{"compound": "Hg1 Mg3 S2 Te2", "space_group": "P3m1", "method": "r2SCAN", "remark": "without LO-TO splitting", "highest optical phonon frequency at Γ [1/cm]": 363}
{"compound": "O1 Ti3", "space_group": "R3̄c", "method": "GFN1-xTB (tight binding)", "remark": "without LO-TO splitting", "highest optical phonon frequency at Γ [1/cm]": 307}
{"compound": "Al2 Co3 In1", "space_group": "P4/mmm", "method": "PBEsol", "remark": "without LO-TO splitting", "highest optical phonon frequency at Γ [1/cm]": 394}
{"compound": "C3 Si2 Ti1", "space_group": "Pmm2", "method": "r2SCAN", "remark": "without LO-TO splitting", "highest optical phonon frequency at Γ [1/cm]": 840}
{"compound": "Be2 C3", "space_group": "Pnnm", "system": "+3.6% uniaxial strain along [010]", "method": "PBEsol", "remark": "without LO-TO splitting", "highest optical phonon frequency at Γ [1/cm]": 1842}
{"compound": "TaNiGa", "space_group": "F-43m", "system": "-2% biaxial strain in the (001) plane", "method": "PET-OMat-S (machine-learned potential)", "remark": "without LO-TO splitting", "highest optical phonon frequency at Γ [1/cm]": 278}
{"compound": "I3 Rb2 Tl1", "space_group": "Immm", "system": "+1.5% biaxial strain in the (001) plane, other dimensions held", "method": "PBEsol", "remark": "without LO-TO splitting", "highest optical phonon frequency at Γ [1/cm]": 80}
{"compound": "Al1 Co1 Ru1", "space_group": "Cmcm", "method": "r2SCAN", "remark": "without LO-TO splitting", "highest optical phonon frequency at Γ [1/cm]": 418}
{"compound": "Hf1 Ru3 Zr2", "space_group": "P4/mmm", "method": "PBEsol", "remark": "without LO-TO splitting", "highest optical phonon frequency at Γ [1/cm]": 260}
{"compound": "Ag2CdGeS4", "space_group": "I-42m", "system": "-2% uniaxial strain along [100]", "method": "PET-OMat-S (machine-learned potential)", "remark": "without LO-TO splitting", "highest optical phonon frequency at Γ [1/cm]": 348}
{"compound": "Ge3 Ru2", "space_group": "P4̄c2", "system": "at 3 GPa", "method": "PBEsol", "remark": "without LO-TO splitting", "highest optical phonon frequency at Γ [1/cm]": 342}
{"compound": "Cd1 Pb3 S5 Sn1", "space_group": "R3m", "method": "PET-OMat-S (machine-learned potential)", "remark": "without LO-TO splitting", "highest optical phonon frequency at Γ [1/cm]": 240}